Simulation summary

trigonal Cr6N (space group P-31m), at the lattice parameters of Cr6O by DFT (r2SCAN) => average nearest-neighbor distance ⟨d_NN⟩ 1.910 Å, average distance from the N site to its 6 nearest neighbors 1.910 Å